LC-ωPBE-D3(BJ)/SMD//B3LYP-D4 predicts that cleavage of the Si–O bond of a Si(OH)$_{2}$-O unit in the ring cluster Si(OH)$_{2}$O(SiH$_{2}$O)$_{3}$ (modelling SiO$_{2}$) by H$_{2}$F$_{3}$⁻ in aqueous solution (3 further explicit waters, etchant at 1 mol/L, associative path) (remark: this method missed its lab check) has a Gibbs free energy of the reactant complex relative to the separated reactants at 25 °C of 19.8 kJ mol⁻¹, an activation free energy ΔG‡ from the isolated reactants to TS1 at 25 °C (H transfer with formation of the Si-F bond) of 47.5 kJ mol⁻¹, a free energy of the adduct intermediate relative to the isolated reactants at 25 °C of 39.9 kJ mol⁻¹, a Gibbs free energy of TS2 (Si–O bond cleavage with H transfer) relative to the separated reactants at 25 °C of 46.7 kJ mol⁻¹ and a ΔG of the product complex vs. separated reactants (25 °C) of 13.8 kJ mol⁻¹.
PBE0-D3(BJ)/SMD//B3LYP-D4 gives the aqueous cleavage of the Si-Si bond of SiH2-Si on an edge of a ten-atom cage cut from silicon and capped with H, as on a (100) face (a cluster model of silicon) by acid hydrolysis with H3O⁺ (3 further explicit waters, etchant at 1 mol/L, direct path with no adduct) (remark: this method missed its lab check; probably too high, as the hydronium must stay beside the bond) a Gibbs free energy of the reactant complex relative to the separated reactants at 25 °C of 30.4 kJ mol⁻¹, a ΔG$_{TS}$ vs. isolated reactants (Si–O formation + Si–Si scission + 2 H transfers, T = 25 °C) of 170.8 kJ mol⁻¹ and a ΔG of the product complex vs. separated reactants (25 °C) of 22.6 kJ mol⁻¹.
ωB97M-V/SMD//B3LYP-D4 gives the oxidation of the Si–Ge bond in the SiGe cluster model SiF$_{3}$-Ge(GeH$_{3}$)$_{3}$ by H$_{2}$O$_{2}$ in aqueous solution (3 further explicit waters, etchant at 1 mol/L, multistep oxidation) (remark: this method missed its lab check) a Gibbs free energy of the reactant complex relative to the separated reactants at 25 °C of 28.8 kJ mol⁻¹, an activation free energy ΔG‡ from the isolated reactants to TS1 at 25 °C (H transfer with formation of the Si-O bond) of 37.5 kJ mol⁻¹, a free energy of the adduct intermediate relative to the isolated reactants at 25 °C of 34.0 kJ mol⁻¹, a free energy of the second transition state (formation of the Ge-O bond, cleavage of the Si-Ge and O-O bonds and hydrogen transfer) with respect to the isolated reactants at 25 °C of 67.8 kJ mol⁻¹ and a ΔG of the product complex vs. separated reactants (25 °C) of -427.4 kJ mol⁻¹.
r2SCAN-D4/SMD//B3LYP-D4 predicts that HF-induced Ga–O cleavage of Ga(OH)$_{2}$(H$_{2}$O)–OSn(OH)$_{3}$ in the aqueous phase (cluster representing an oxide of In, Ga, Zn or Sn, such as IGZO or ITO) (3 further explicit waters, etchant at 1 mol/L, a path on which the metal first binds the new group) (remark: this method missed its lab check; includes the metal's uptake of water; the metal may hold too few waters; forms with a further bridge, which can be much lower, were left out) has a Gibbs free energy of the reactant complex relative to the separated reactants at 25 °C of -83.4 kJ mol⁻¹, a Gibbs activation energy ΔG‡ of TS1 measured from the separate reactants (3 H transfers with formation of the Ga-F bond, 25 °C) of -72.8 kJ mol⁻¹, a Gibbs free energy change from the separated reactants to the bond-intact intermediate bearing a new non-water ligand on the metal center at 25 °C of -102.5 kJ mol⁻¹, a Gibbs free energy of TS2 (Ga–O bond cleavage) relative to the separated reactants at 25 °C of -69.6 kJ mol⁻¹ and a ΔG of the product complex vs. separated reactants (25 °C) of -79.2 kJ mol⁻¹.
LC-ωPBE-D3(BJ)/SMD//B3LYP-D4 gives the aqueous cleavage of the Al-N bond of Al(OH)2(H2O)-NHAl(OH)2(H2O) (a cluster model of AlN) by two HF (3 further explicit waters, etchant at 1 mol/L, its parts already together, a path on which the metal first binds the new group) (remark: this method missed its lab check; includes the metal's uptake of water; the metal may hold too few waters; forms with a further bridge, which can be much lower, were left out) a Gibbs free energy of the reactant complex relative to the separated reactants at 25 °C of -39.7 kJ mol⁻¹, a relative Gibbs energy of TS1 (Al-F formation, 25 °C, separated reactants taken as zero) of -20.5 kJ mol⁻¹, a Gibbs free energy of the first intermediate (bond intact, new non-water ligand on the metal) relative to the separated reactants at 25 °C of -73.6 kJ mol⁻¹, a G(TS2) − ΣG(isolated reactants) for the Al–F bond-forming step at 25 °C of -39.4 kJ mol⁻¹ and a ΔG of the product complex vs. separated reactants (25 °C) of -129.1 kJ mol⁻¹.
r2SCAN-D4/SMD//B3LYP-D4 gives the wet-chemical oxidation of the Si-H bond of edge Si(OH)-H on an H-capped Si₁₀ cluster approximating a Si(100) surface, by H$_{2}$O$_{2}$ with added NH$_{3}$, in water (3 further explicit waters, etchant at 1 mol/L, its parts already together, multistep oxidation) (remark: this method missed its lab check) a Gibbs free energy of the reactant complex relative to the separated reactants at 25 °C of 5.9 kJ mol⁻¹, an activation free energy ΔG‡ from the isolated reactants to TS1 at 25 °C (H transfer with formation of the Si-O bond) of 39.0 kJ mol⁻¹, a free energy of the adduct intermediate relative to the isolated reactants at 25 °C of 28.1 kJ mol⁻¹, a relative Gibbs energy of TS2 at 25 °C (forming H-O, breaking Si-H and O-O, transferring H, separated reactants = 0) of 32.0 kJ mol⁻¹ and a ΔG of the product complex vs. separated reactants (25 °C) of -424.1 kJ mol⁻¹.
LC-ωPBE-D3(BJ)/SMD//B3LYP-D4 gives low-k OSG hydrolysis in water with H$_{3}$PO$_{4}$ assisting (cluster Si(CH$_{3}$)(OH)$_{2}$-OH, Si-O bond broken) (3 further explicit waters, etchant at 1 mol/L, associative path) (remark: this method missed its lab check) a Gibbs free energy of the reactant complex relative to the separated reactants at 25 °C of 19.6 kJ mol⁻¹, a free energy of the adduct intermediate relative to the isolated reactants at 25 °C of 80.7 kJ mol⁻¹, a ΔG‡ of TS2 (Si–O scission with 2 H transfers, 25 °C) measured from the separated reactants of 81.3 kJ mol⁻¹ and a ΔG of the product complex vs. separated reactants (25 °C) of 21.1 kJ mol⁻¹.
ωB97M-V/SMD//B3LYP-D4 gives the Si–H bond-breaking reaction of the model silicon cluster Si(SiH$_{3}$)$_{3}$-H with water in the aqueous phase (no further explicit waters, etchant at 1 mol/L, direct path with no adduct) (remark: this method missed its lab check) a Gibbs free energy of the reactant complex relative to the separated reactants at 25 °C of 10.9 kJ mol⁻¹, an activation free energy ΔG‡ for Si–H scission with Si–O bond formation and H transfer at 25 °C (referenced to infinitely separated reactants) of 189.6 kJ mol⁻¹ and a ΔG of the product complex vs. separated reactants (25 °C) of -21.5 kJ mol⁻¹.
r2SCAN-D4/SMD//B3LYP-D4 predicts that the hydrolysis of the Si-Si bond in Si(SiH$_{3}$)(OH)$_{2}$-SiH$_{3}$ (a cluster model of silicon) in aqueous solution (no further explicit waters, etchant at 1 mol/L, direct path with no adduct) (remark: this method missed its lab check) has a Gibbs free energy of the reactant complex relative to the separated reactants at 25 °C of 2.4 kJ mol⁻¹, a ΔG(TS) relative to separated reactants (Si–O formation, Si–Si scission, H transfer, 25 °C) of 135.0 kJ mol⁻¹ and a ΔG of the product complex vs. separated reactants (25 °C) of -95.3 kJ mol⁻¹.
LC-ωPBE-D3(BJ)/SMD//B3LYP-D4 predicts that the aqueous cleavage of the Si-O bond of Si(CH3)2(OH)-OSi(OH)3 (a cluster model of a low-k organosilicate) by water (helped by NH3) (3 further explicit waters, etchant at 1 mol/L, associative path) (remark: this method missed its lab check) has a Gibbs free energy of the reactant complex relative to the separated reactants at 25 °C of 7.9 kJ mol⁻¹, a free energy of the adduct intermediate relative to the isolated reactants at 25 °C of 71.7 kJ mol⁻¹, a Gibbs free energy of TS2 (Si–O bond cleavage) relative to the separated reactants at 25 °C of 90.8 kJ mol⁻¹ and a ΔG of the product complex vs. separated reactants (25 °C) of 29.3 kJ mol⁻¹.
ωB97M-V/SMD//B3LYP-D4 gives low-k OSG hydrolysis in water with NH$_{3}$ assisting (cluster Si(OSiH$_{3}$)(CH$_{3}$)$_{2}$-OSiH$_{3}$, Si-O bond broken) (3 further explicit waters, etchant at 1 mol/L, associative path) (remark: this method missed its lab check) a Gibbs free energy of the reactant complex relative to the separated reactants at 25 °C of 33.7 kJ mol⁻¹, an activation free energy ΔG‡ from the isolated reactants to TS1 at 25 °C (H transfer with formation of the Si-O bond) of 78.1 kJ mol⁻¹, a free energy of the adduct intermediate relative to the isolated reactants at 25 °C of 75.3 kJ mol⁻¹, a Gibbs free energy of TS2 (Si–O bond cleavage) relative to the separated reactants at 25 °C of 87.5 kJ mol⁻¹ and a ΔG of the product complex vs. separated reactants (25 °C) of 36.0 kJ mol⁻¹.
PBE0-D3(BJ)/SMD//B3LYP-D4 predicts that H$_{3}$PO$_{4}$-induced Si–O bond scission in Si(CH$_{3}$)(OH)$_{2}$–OSiH$_{3}$ (low-k OSG cluster model) in water (2 further explicit waters, etchant at 1 mol/L, associative path) (remark: this method missed its lab check) has a Gibbs free energy of the reactant complex relative to the separated reactants at 25 °C of 7.6 kJ mol⁻¹, a relative Gibbs energy of TS1 (Si-O formation, 25 °C, separated reactants taken as zero) of 66.6 kJ mol⁻¹, a free energy of the adduct intermediate relative to the isolated reactants at 25 °C of 58.1 kJ mol⁻¹, a ΔG‡ of TS2 (Si–O scission with 3 H transfers, 25 °C) measured from the separated reactants of 74.6 kJ mol⁻¹ and a ΔG of the product complex vs. separated reactants (25 °C) of 13.5 kJ mol⁻¹.
ωB97M-V/SMD//B3LYP-D4 gives the reaction in which HF cleaves the Hf–N bond of Hf(OH)$_{3}$-NH$_{2}$, a model fragment of an oxidised hafnium nitride surface, in an aqueous medium (3 further explicit waters, etchant at 1 mol/L, a path on which the metal first binds the new group) (remark: this method missed its lab check; includes the metal's uptake of water; the metal may hold too few waters) a Gibbs free energy of the reactant complex relative to the separated reactants at 25 °C of -127.6 kJ mol⁻¹, a relative Gibbs energy of TS1 (Hf-F formation, 25 °C, separated reactants taken as zero) of -88.4 kJ mol⁻¹, a Gibbs free energy change from the separated reactants to the bond-intact intermediate bearing a new non-water ligand on the metal center at 25 °C of -167.2 kJ mol⁻¹, a Gibbs free energy of TS2 (Hf–N bond cleavage) relative to the separated reactants at 25 °C of -116.8 kJ mol⁻¹ and a ΔG of the product complex vs. separated reactants (25 °C) of -158.9 kJ mol⁻¹.
PBE0-D3(BJ)/SMD//B3LYP-D4 gives the aqueous cleavage of the Si-O bond of Si(OH)3-OH by HF2⁻ (4 further explicit waters, etchant at 1 mol/L, associative path) (remark: this method missed its lab check) a Gibbs free energy of the reactant complex relative to the separated reactants at 25 °C of 1.4 kJ mol⁻¹, an activation free energy ΔG‡ from the isolated reactants to TS1 at 25 °C (H transfer with formation of the Si-F bond) of 51.3 kJ mol⁻¹, a ΔG of the first intermediate (adduct) vs. separated reactants at 25 °C of 31.3 kJ mol⁻¹, a Gibbs free energy of the second intermediate (adduct) relative to the separated reactants at 25 °C of 23.5 kJ mol⁻¹, a free energy at 25 °C of the third activated complex (cleavage of the Si-O bond) with the separated reactants taken as zero of 27.8 kJ mol⁻¹ and a ΔG of the product complex vs. separated reactants (25 °C) of -10.8 kJ mol⁻¹.
PBE0-D3(BJ)/SMD//B3LYP-D4 predicts that HF-mediated Ge–Si bond scission in the SiGe model cluster Ge(OH)F$_{2}$-SiH$_{3}$ in water (3 further explicit waters, etchant at 1 mol/L, associative path) (remark: this method missed its lab check) has a Gibbs free energy of the reactant complex relative to the separated reactants at 25 °C of 21.4 kJ mol⁻¹, a free energy of the adduct intermediate relative to the isolated reactants at 25 °C of 19.8 kJ mol⁻¹, a Gibbs free energy of TS2 (Ge–Si bond cleavage with H transfer) relative to the separated reactants at 25 °C of 188.4 kJ mol⁻¹ and a ΔG of the product complex vs. separated reactants (25 °C) of 16.9 kJ mol⁻¹.
ωB97M-V/C-PCM//B3LYP-D4 predicts that the cleavage of the Si–Cl bond in the Si(SiH$_{3}$)$_{3}$–Cl cluster model of halogen-etched silicon by HF$_{2}$⁻ in aqueous solution (3 further explicit waters, etchant at 1 mol/L, associative path) (remark: this method missed its lab check) has a Gibbs free energy of the reactant complex relative to the separated reactants at 25 °C of 24.1 kJ mol⁻¹, a relative Gibbs energy of TS1 (Si-F formation, 25 °C, separated reactants taken as zero) of 22.4 kJ mol⁻¹, a free energy of the adduct intermediate relative to the isolated reactants at 25 °C of -16.1 kJ mol⁻¹ and a ΔG of the product complex vs. separated reactants (25 °C) of -30.3 kJ mol⁻¹.